Computed values

- monoclinic HfO2 in P21/c, interstitial W, charge +4: r2SCAN meta-GGA (remark: such values missed their lab check, which had only other elements; the ground state's spin is unsure; the frozen core may make Hf's shifts 10 to 20% too large) initial-state ΔBE(Hf 4f) vs. defect-free crystal (single atom at r = 2.5 Å from defect center) 0.16 eV, initial-state ΔBE(Hf 4f) vs. defect-free crystal (single atom at r = 2.9 Å from defect center) 0.87 eV, hafnium 4f initial-state core-level shift (CLS) in binding energy with respect to the pristine crystal, for the one atom with the lower value among 2 inequivalent types 3.0 Å from the center of the defect 0.79 eV, initial-state ΔE_B(Hf 4f) w.r.t. perfect crystal (one atom at r = 3.0 Å from defect center, higher-valued of 2 site types at this r) 0.94 eV, initial-state ΔBE(Hf 4f) vs. defect-free crystal (single atom at r = 3.1 Å from defect center) 0.71 eV, initial-state ΔBE(Hf 4f) vs. defect-free crystal (single atom at r = 3.3 Å from defect center) 0.94 eV
- HfZrO4 in Pc, Ga on Hf's site next to a vacancy of O, polar orthorhombic phase, Hf and Zr in alternate (001) planes, charge -3, on the O site with 2 Hf at 2.04 to 2.14 Å and 1 Zr at 2.17 Å: r2SCAN meta-GGA (remark: such values missed their lab check, which had only other elements; the frozen core may make Hf's shifts 10 to 20% too large) initial-state ΔBE(Hf 4f) vs. defect-free crystal (single atom at r = 2.8 Å from defect center) -0.64 eV, initial-state ΔBE(Hf 4f) vs. defect-free crystal (single atom at r = 4.0 Å from defect center) -0.63 eV